First-principles data

At the SevenNet-0 (machine-learned potential) level, CuTmGe [P6₃mc] (+1.2% axial strain in the [112̄0] direction) shows a ΔE vs. the undeformed cell of 0.776 meV per atom and a uniaxial stress (tension positive) of 1.115 GPa. At the vdW-DF-cx level, ordered Sc₂S₀.₅Se₁.₅Te [R3m] shows a theoretical Eg of 0.61 eV. According to MACE-MPA-0 (machine-learned potential), In₃Ir₄Fe [P4/mmm] (at the lattice parameters of FeIr₄Al₃) has a GH of 98.18 GPa, a Young's modulus (Voigt–Reuss–Hill average) of 274.6 GPa, a C11 of 671.4 GPa, a C12 of 238.4 GPa, a C13 of 437.3 GPa and a C33 of 481.2 GPa. At the GGA-PBEsol level, AlNi [R3̄m] shows a DOS near EF (about ±0.2 eV) of 0.395 states/eV per atom, an average band velocity magnitude at EF of 6.369 10⁵ m/s and a total energy with respect to the CsCl structure type of 261.6 meV per atom. At the GGA-PBEsol level, Nb₂La₅O₁₂ [C2/m] shows a ΔEf of -3.33 eV/atom. At the r²SCAN level, ordered Hf₀.₅Zr₀.₅O₂ [Cmmm] (applied [100]–[001] shear of +1.5%) shows a theoretical direct gap Eg,dir of 4.135 eV. According to vdW-DF3-opt2, In₅Zr₄Zn [P4/mmm] has a volume per atom of 21.3 Å3/atom. At the GGA-PBEsol level, ordered Ca₂AsCl₀.₅I₀.₅ [R3m] (R3m configuration, 20% heteroatomic pairs) shows a total energy with respect to the R3̄m configuration with 40% unlike-atom pairs of 165.6 meV per atom.